According to r²SCAN+rVV10 and r²SCAN, Cd2TeSe in P3m1, No. 156 has a piezoelectric stress coefficient e_33 maximized over crystal orientation of 0.24 C/m2, a maximum longitudinal piezoelectric strain coefficient of 6.8 pC/N, a largest shear piezoelectric modulus d of 12.5 pC/N, an absolute hydrostatic piezoelectric constant d_h of 0.0 pC/N, a maximum longitudinal piezoelectric voltage coefficient of 74.1 mV m/N and a max. coupling kt² of 0.8 %.
According to r²SCAN with spin–orbit coupling, mobile electrons in SrPdPt2O6 in Cmmm, No. 65 (remark: The undoped crystal's own electrons and holes change the coefficient by 10 μV/K or more up to 10¹⁸ per cm³ at 300 K, up to 10²⁰ at 600 K and up to 10²⁰ at 900 K, and the second set's often at heavier doping and lower temperature too. Those values, of which some even have their sign reversed, hang on the gap, and on giving electrons and holes the same relaxation time. r2SCAN usually makes a gap too narrow. HSE06 gives these bands a gap of 1.67 eV) has a S (300 K, doping 1e+18 cm⁻³) of -602 μV K⁻¹, a S (300 K, doping 1e+19 cm⁻³) of -417 μV K⁻¹, a S (300 K, doping 1e+20 cm⁻³) of -223 μV K⁻¹ and a S (300 K, doping 1e+21 cm⁻³) of -65 μV K⁻¹.
At the r²SCAN level, FeCo3 in Fm-3m, No. 225 (T = 300 K) shows a cubic anharmonic force as a percentage of the harmonic force at classical thermal displacements of 14, a Γ_4ph as a percentage of Γ_total for heat-carrying phonons of 20 and a coherences' conductivity κ_C as a percentage of total lattice thermal conductivity of 1.
According to r²SCAN, CaAu2 in Imma, No. 74 has a ħΩ_p of 5.4 eV, a square root of the mean-square Fermi velocity of 0.90 ×10⁶ m/s, a total DOS at the Fermi level (both spins) of 0.31 per eV per atom, a λ of 0.33, a transport EPC parameter of 0.32 and an energy below which phonons contribute 50% of the transport coupling constant λ_tr of 5.8 meV.
At the r²SCAN level, Ba3TeO6 in R-3, No. 148 (T = 600 K) shows a lattice contribution to the thermal conductivity of 1.6 W/mK, a monoisotopic lattice thermal conductivity of 1.6 W/mK, a κ_lat (grain size 100 nm) of 1.3 W/mK, a lattice thermal diffusivity of 0.74 mm²/s, a volumetric heat capacity at constant volume of 2.10 MJ/(m³ K) and a heat-capacity-weighted anharmonic phonon linewidth as a percentage of frequency of 4.9.
According to r²SCAN, Ti4MoIr3 in I4/mmm, No. 139 has a ħΩ_p of 3.9 eV, a square root of the mean-square Fermi velocity of 0.40 ×10⁶ m/s, a total DOS at the Fermi level (both spins) of 0.55 per eV per atom, a λ of 0.47, a transport EPC parameter of 0.49 and an energy below which phonons contribute 50% of the transport coupling constant λ_tr of 13 meV.
According to r²SCAN, Cs2KCuF6 in Fm-3m, No. 225 has a Cs RMS displacement per axis at 298 K of 0.127 Å, a K RMS displacement per axis at 298 K of 0.110 Å, a Cu RMS displacement per axis at 298 K of 0.090 Å and a F RMS displacement per axis at 298 K of 0.136 Å.
At the HSE level, Nd5As2O10Cl in C2/m shows an ε_inf of 3.89, an optical refractive index of 1.97, a birefringence Δn of 0.085, a below-gap reflectance of 0.107 and an electronic polarisability of 33.8 Å³ per formula unit.
At the r²SCAN level, Sr2Zn2O2SeS in P3m1, No. 156 shows a low-frequency dielectric constant of 10.
According to r²SCAN, wurtzite-derived Zn3MoN4 has a low-frequency dielectric constant of 14.
According to r²SCAN, PrCdSbO in P4/nmm, No. 129 has a hole Fröhlich coupling constant of 1.0 and a Fröhlich coupling constant α_e of 1.6.
At the r²SCAN with spin–orbit coupling level, hole carriers in BaIn2Se2S2 in Cccm, No. 66 shows a S (600 K, doping 1e+18 cm⁻³) of 631 μV K⁻¹, a S (600 K, doping 1e+19 cm⁻³) of 434 μV K⁻¹, a S (600 K, doping 1e+20 cm⁻³) of 247 μV K⁻¹ and a S (600 K, doping 1e+21 cm⁻³) of 102 μV K⁻¹.